Formula; Case; Method; Remark; Distance from Ge to its nearest atom [Å]
interstitial Ge in a-SiCN:H with 39 at.% H; defect charge +2, energetically preferred site of each cell, arithmetic mean over cells; r²SCAN; "this method missed its lab check; the glass is a bond-switching model"; 2.05
interstitial Ge in amorphous SiO2; defect charge +1, energetically preferred site of each cell, arithmetic mean over cells; r²SCAN; "this method missed its lab check; a learned potential made the glass"; 2.15